First-principles data

Within DFT (r2SCAN), BiScO₄ [C2/c] is found to have an atomic volume of 12 Å³ per atom.